* D022 niobium trialuminide(110) slab: DFT (r2SCAN) work function Φ 4.08 eV
* TiBaN₂ [P4/nmm, tetragonal], V_N⁰ defect, N-rich conditions: DFT (r2SCAN) formation energy 2.99 eV